| compound | space group | case | functional | remark | log10 of the solubility in I atoms per host atom (100 °C) | log10 of the solubility in I atoms per host atom (400 °C) | log10 of the solubility in I atoms per host atom (800 °C) |
|---|---|---|---|---|---|---|---|
| IrO2 | P42/mnm | interstitial I, under 1 bar of I2, if no compound forms | r2SCAN+rVV10 on rescaled r2SCAN geometries | not checked against measurements; the small cell strains the interstitial, raising its energy | -119.3 | -68.5 | -44.8 |
| Al3 Ti1 | I4/mmm | I in an interstitial position, I takes a site of Al and pushes that atom out, under 1 bar each of HI and H2, if no compound forms | RPBE on rescaled r2SCAN geometries | not checked against measurements; the lowest interstitial has a host atom off its site, which may take a high barrier to reach; a lower, broken-up form of the interstitial isn't counted | -76.4 | -44.7 | -29.9 |